The band of the bend of SiH bonded to Ge and two Si (mixed with the motion of the slab's own bonds; the lower in wavenumber of 2 such; one mode per cell) at the reacting site after the step SiH2* → SiH* + H* (bridging neighbouring atoms of two dimers in one row (Si and Ge)) on otherwise clean Si(001)-2×1 (2.4 nm² cell) was studied in DFT (PBEsol) (remark: not checked against measurements; the product may have lower forms; rough, from few k-points), where its infrared intensity per cell, sum of the two in-plane polarizations equals 3.0 km/mol.
The band of the bend of CH bonded to two C and Ru (mixed with the C-C stretch of CH bonded to two C and Ru; wag of CH2 bonded to two C; the 2nd highest in wavenumber of 5 such; one mode per cell) at the reacting site after the step O-H* + Ru(EtCp)(dmpd) → O-Ru(EtCp)* + Hdmpd (dmpd = 2,4-dimethylpentadienyl) on α-cristobalite SiO2(101) with 4.9 single silanols per nm² (1.6 nm² cell) was studied in rev-vdW-DF2 (remark: not checked against measurements; the product may have lower forms), where its IR intensity per cell with the field normal to the surface equals 2.2 km/mol.